Computed values

compound; space group; method; theoretical min. direct gap [eV]
tetragonal ClF2Fe; P42_12; r2SCAN+rVV10; 2.02
tetragonal Cl4F2Rb3Ti; I4/mmm; hybrid DFT (HSE06); 3.69